First-principles data

Within HSE06 ΔSCF on r²SCAN+rVV10 geometries, a C atom (bonded to 3 H and Si; one of 3 alike) of intact adsorbed SiHMe3 on fluorinated monoclinic HfO2(-111), with 18.3 F per nm² (coverage 0.76 per nm²) (remark: its lab check passed, but had no case like this; the surface is metastable, as it has a lower form; a bond of the surface opens) is found to have a C 1s BE (vs. E_vac of the adsorbate-free surface, one-point calibration to experiment) of 289.85 eV.
A C atom (in C5H7O2; bonded to 3 H and C; 2.8 Å above the adsorbate-free surface's top heavy atom) of reacted acetylacetone (enol) (split into C5H7O2 (on Ga) and H (on O)) on OH-covered β-Ga2O3(010) (terminal hydroxyl density 5.8 nm⁻², bridging hydroxyl density 5.8 nm⁻²) (coverage 0.73 per nm²) was studied in HSE06 ΔSCF on r²SCAN+rVV10 geometries (remark: its lab check passed, but had no case like this; other products may be lower), where its C 1s BE (vs. E_vac of the adsorbate-free surface, one-point calibration to experiment) equals 290.72 eV.
Within r²SCAN ΔSCF on r²SCAN+rVV10 geometries, a C atom (bonded to H and 2 C; one of 6 alike) of intact adsorbed Mg(EtCp)2 on hydroxylated α-Al2O3(0001) (15.3 bridging OH/nm²) (coverage 0.73 per nm²) (remark: its lab check passed, but had no case like this; partly dissociated, with a bond stretched by over 18%) is found to have a C 1s BE (vs. E_vac of the adsorbate-free surface, one-point calibration to experiment) of 286.77 eV.
A C atom (bonded to 2 H, N and C; C-N 1.50 Å, C-C 1.52 Å) of intact adsorbed Zr(NEtMe)4 on bare β-Si3N4(0001) (coverage 0.67 per nm²) was studied in PBEsol ΔSCF on r²SCAN+rVV10 geometries (remark: its lab check passed, but had no case like this; the surface is metastable, as it has a lower form; partly dissociated, with a bond stretched by over 18%), where its C 1s BE (vs. E_vac of the adsorbate-free surface, one-point calibration to experiment) equals 290.65 eV.